Computed values

Q: What does r²SCAN give for Ba2AuO2Br [R-3m]?
A: The computed lowest direct bandgap is 2.596 eV.

Q: What does PBEsol+SOC give for VAs4 [C2/c]?
A: The DOS within ~0.2 eV of EF is 0.487 states/eV per atom.

Task: estimate the r²SCAN result for K2LiIrH6 [P-3m1].
Answer: ΔHf -0.5 eV per atom

Task: estimate the AK13 result for Cs4AuCuAs2 [C2/m] (pressure: 8 GPa).
Answer: mean clamped-ion dielectric constant 6.777 and directionally averaged long-wavelength refractive index 2.603